DFT results

trivalent Si center back-bonded to two Si atoms and one O atom near the Si(001)/Al₂O₃ interface (0.6 Å into the Si from interface 2, the lower (001) face of Si against Al2O3, total charge 0, reaction: Si• + NH3 → Si-NH2 + H) was studied in r2SCAN+rVV10 (remark: one path at one site in one model; the bonds that change differ from those named; the released atom ends up bonded, not free; not checked against measurements), where its ETS − E(DB⁰) − E(NH₃, gas) equals 0.30 eV and its energy of the reaction-path end point relative to the neutral dangling bond and NH₃ at infinite separation equals -0.71 eV.